At the rev-vdW-DF2 level, single H atom on CoAl(110) (Al/Co termination) with 3.3 preadsorbed CH2CHCH2 per nm² (in-plane cell area 0.91 nm²) shows a net QTAIM charge on the adsorbate of -0.44 e, a ΔΦ_ads of -0.08 eV and a highest harmonic vibrational frequency of the adsorbate of 1153 cm^-1. At the PBEsol ΔSCF on r2SCAN+rVV10 geometries level, a C atom (bonded to 3 H and B, and to Al of the surface) of intact adsorbed BMe3 on bare α-Al2O3 (0001) substrate (adsorbate coverage of 0.73 per nm²) (remark: not checked against measurements) shows a core-level C 1s binding-energy shift (relative to C bonded to 3 H and B in gaseous BMe3) of -0.17 eV.